Calculated properties

Crystal  Space group  Case  Functional  Remark  Result
LaNb2Ru3  P4/mmm  -  DFT (r2SCAN)  -  near-Fermi-level density of states (DOS, window half-width ≈ 0.2 eV) 0.610 states/eV per atom
InGa2As2Sb  P3m1  -  PET-OMat-S (machine-learned potential)  without LO-TO splitting  highest optical phonon frequency at Γ 233 cm^-1
MgIrAgIn  F-43m  -  DFT-PBEsol  -  V/N 16.8 Å3/atom
Hf2V4CN5  P3m1  at the lattice parameters of Hf2Ti4CN5  vdW-DF-cx  -  calculated band gap E_g 0.00 eV
Fe5As  Cmmm  -  hybrid DFT (HSE06)  doubtful: it relaxed to a cell whose proportions differ from the given one's by over 8%  ΔH_f -0.11 eV atom⁻¹
rhombohedral indium monoselenide  -  -  HSE06+D3(BJ)  -  V/N 28.1 Å3/atom
CaAl2Ga4  I4/mmm  at the lattice parameters of CaMg2Ga4  rVV10  -  near-Fermi-level density of states (DOS, window half-width ≈ 0.2 eV) 0.468 states/eV per atom
CsRbMg3SiAs4  P2  +4.5% shear strain between [010] and [100]  DFT (r2SCAN)  -  static ε_r 12.0